## monoclinic HfO2 [P2_1/c], pair made of barium incorporated on the hafnium sublattice and sulfur incorporated on the oxygen sublattice (Ba_{Hf}–S_{O}), q = +2, 3-coordinate O site, point group C1
PBEsol at r²SCAN's lattice results
average distance between the defect S atom and 2 neighboring O atoms: 1.664 Å